Simulation summary

- near-interface Si DB (back bonds to 2 Si + 1 Ge) in nitrided SiO2/strained Si0.75Ge0.25(110) (lattice-matched to Si), 0.7 Å deep in Si0.75Ge0.25, measured from interface 1: TASK (remark: one site in one model; shallow levels aren't counted) thermodynamically stable charge state for EF at the Si0.75Ge0.25 valence band maximum 0.00 e, q (EF at Si0.75Ge0.25 CBM) -1 e